Simulation summary

Q: What does DFT-r2SCAN give for Sr2CaAg3Sn4 (space group P-4m2, tetragonal)?
A: The bulk resistivity times mean free path along the axis where the product is largest is 155 ×10⁻¹⁶ Ω m².

Q: What does DFT-r2SCAN give for ScMnNi (space group Imma, orthorhombic)?
A: The bulk resistivity times mean free path along the axis where the product is largest is 22.1 ×10⁻¹⁶ Ω m² and the current spin polarisation P is 24 %.

Task: estimate the r2SCAN+rVV10 result for GeP2Se6 (space group R3, rhombohedral).
Answer: B0 24 GPa

Task: estimate the DFT-r2SCAN result for RbLaF4 (space group Pnma, orthorhombic).
Answer: average volume of rubidium atoms by Bader partitioning 24.2 Å^3, average volume of lanthanum atoms by Bader partitioning 17.4 Å^3 and average volume of fluorine atoms by Bader partitioning 14.7 Å^3

Task: estimate the DFT-r2SCAN result for Ca2Rh4Sn3 (space group Cmce, orthorhombic).
Answer: perceptual lightness L* 79, CIE 1976 a* coordinate 1, b* coordinate in CIELAB colour space 6 and CIELAB chroma 6

Task: estimate the DFT-r2SCAN result for BaLu2F8 (space group C2/m, monoclinic).
Answer: energy above the convex hull 0.0 meV/atom, atomisation energy per atom 5.99 eV atom⁻¹ and volumetric mass density 7.15 g/cm3

Q: What does DFT-r2SCAN give for Ni24Pt5 (space group I-43m, cubic)?
A: The number of electrons in occupied 3d states per Ni atom is 8.8, the centre of gravity of the occupied Ni 3d states with respect to the Fermi energy is -2.28 eV, the number of electrons in occupied 5d states per Pt atom is 9.1 and the centre of gravity of the occupied Pt 5d states with respect to the Fermi energy is -3.68 eV.

Q: What does DFT-r2SCAN give for Ti4MnCo5 (space group P4/mmm)?
A: The reflectivity (450 nm) is 55 %, the reflectivity (550 nm) is 51 %, the reflectivity (633 nm) is 50 % and the reflectivity (650 nm) is 49 %.

Q: What does r2SCAN+rVV10 shifted to the HSE06 gap give for C10H8Cl3N3OS (space group P-1, triclinic)?
A: The theoretical absorption threshold measured from the band-gap energy is 0.00 eV, the optical absorption edge at 10 μm⁻¹ (direct transitions only) is 2.27 eV, the 589 nm absorption coefficient due to k-conserving transitions is 0.00 per μm and the limiting efficiency of a 0.5-micrometre-thick solar cell based on the direct absorption spectrum is 17.2 %.

Q: What does r2SCAN+rVV10 shifted to the HSE06 gap give for indium trichloride (InCl3) (space group C2/m, monoclinic)?
A: The RI (long-wavelength limit) is 1.82, the optical permittivity ε_opt is 3.33, the refractive index n (λ = 589 nm) is 1.86, the Δn(λ → ∞) is 0.022, the optical anisotropy Δn (589 nm) is 0.024 and the Abbe's number is 35.

Q: What does r2SCAN shifted to the HSE06 gap give for Ag3SnP7 (space group P2_1/m, monoclinic)?
A: The theoretical absorption threshold measured from the band-gap energy is 0.37 eV, the optical absorption edge at 10 μm⁻¹ (direct transitions only) is 1.92 eV, the 589 nm absorption coefficient due to k-conserving transitions is 18 per μm and the limiting efficiency of a 0.5-micrometre-thick solar cell based on the direct absorption spectrum is 22.7 %.

Q: What does DFT-r2SCAN give for Hf4InC2Te (space group P-6m2, hexagonal)?
A: The real dielectric function ε1(633 nm) is 0.57 and the imaginary dielectric function ε2(633 nm) is 14.

Q: What does r2SCAN+rVV10 give for La4BiSbS2 (space group P2/m, monoclinic)?
A: The nearest-neighbour bond length d(La–S) is 3.01 Å, the nearest-neighbour bond length d(La–Sb) is 3.20 Å and the nearest-neighbour bond length d(La–Bi) is 3.22 Å.

Q: What does DFT-r2SCAN give for RbAcCuO3 (space group C2/m, monoclinic)?
A: The VB1–VB2 splitting in the spin channel of the VBM is 0.00 eV.

Task: estimate the DFT-r2SCAN result for Sr3Pt4Al4 (space group Cmcm).
Answer: density of states at the Fermi level 0.48 per eV per atom

Q: What does DFT-r2SCAN give for YPtAsO (space group P4/nmm, tetragonal)?
A: The average volume of yttrium atoms by Bader partitioning is 13.8 Å^3, the average volume of platinum atoms by Bader partitioning is 20.5 Å^3, the average volume of arsenic atoms by Bader partitioning is 19.9 Å^3 and the average volume of oxygen atoms by Bader partitioning is 13.3 Å^3.

Q: What does DFT-r2SCAN give for BaCa4Si3 (space group P4/mmm, tetragonal)?
A: The Im ε_inter at ħω = 0.5 eV is 7.9, the Im ε_inter at ħω = 0.75 eV is 8.9, the Im ε_inter at ħω = 1 eV is 7.2, the Im ε_inter at ħω = 1.25 eV is 5.2, the Im ε_inter at ħω = 1.5 eV is 6.0 and the Im ε_inter at ħω = 2 eV is 8.2.

Task: estimate the r2SCAN+rVV10 result for La2SI2 (space group R-3m).
Answer: average volume of lanthanum atoms by Bader partitioning 23.7 Å^3, average volume of sulfur atoms by Bader partitioning 28.2 Å^3 and average volume of iodine atoms by Bader partitioning 47.1 Å^3

Task: estimate the r2SCAN+U result for KTlPuBr6 (space group P-31c, trigonal).
Answer: V/N 40.0 Å3/atom

Task: estimate the DFT-r2SCAN result for TaW (space group C2/m, monoclinic).
Answer: formation energy -0.07 eV atom⁻¹

Q: What does DFT-r2SCAN give for Ti4WIr (space group P-3m1)?
A: The ħω_p is 3.42 eV, the square root of the mean-square Fermi velocity is 2.56 ×10⁵ m/s, the figure of merit ρ0λ is 11.7 ×10⁻¹⁶ Ω m², the smallest principal plasma frequency is 3.32 eV, the maximum plasma energy ħω_p is 3.62 eV and the best-axis ρλ is 11.2 ×10⁻¹⁶ Ω m².

Task: estimate the r2SCAN shifted to the HSE06 gap result for Ag2VO3F (space group P2_1/c, monoclinic).
Answer: optical absorption edge at 1 μm⁻¹ (direct transitions only) 3.10 eV, theoretical absorption threshold measured from the band-gap energy 0.17 eV, optical absorption edge at 10 μm⁻¹ (direct transitions only) 3.33 eV, 589 nm absorption coefficient due to k-conserving transitions 0.00 per μm and limiting efficiency of a 0.5-micrometre-thick solar cell based on the direct absorption spectrum 3.8 %

Q: What does DFT-r2SCAN give for Fe3Al4 (space group I4/mmm, tetragonal)?
A: The perceptual lightness L* is 76, the CIE 1976 a* coordinate is 0.00, the b* coordinate in CIELAB colour space is 0.00 and the CIELAB chroma is 0.00.

Task: estimate the DFT-r2SCAN result for La2CoAuC (space group P4/mmm, tetragonal).
Answer: magnitude of the Co spin magnetic moment with spin-orbit coupling 1.15 μ_B